DFT results

At the r2SCAN+rVV10 level, a slab model of the orthorhombic Pca21 HfO₂ (100) surface (free-standing, 6 cation layers) (polar axis ∥ c, double-sided H₂O adsorption at 4 per 25 Å² per face) (remark: not checked against measurements; some molecules are loosely bound and turn easily; sensitive to the arrangement of H; the k-mesh can miss a band edge) shows an electron affinity measured from the bulk EC to the mean of the two surface vacuum levels of 0.65 eV. At the r2SCAN+rVV10 level, a slab model of the monoclinic Hf₀.₅Zr₀.₅O₂ (1̄01) surface (P21/c, free-standing, 12 cation layers) (alternately stacked hafnium and zirconium planes, uncoated) (remark: not checked against measurements; the k-mesh can miss a band edge) shows an electron affinity measured from the bulk EC to the mean of the two surface vacuum levels of 2.62 eV. According to HSE06 on r2SCAN+rVV10 geometries, a free-standing (001) film of 6 cation layers cut from polar orthorhombic (Pca21) ZrO2 (polar axis c, with 1 × (F⁻ added on the positive face and O replaced by F on the negative face) per 27 Å² cell) (remark: not checked against measurements; the k-mesh can miss a band edge) has an electron affinity χ of the positively poled surface, referenced to the bulk conduction band minimum of 1.82 eV and an electron affinity from the bulk CBM at the negative polar surface of 2.88 eV.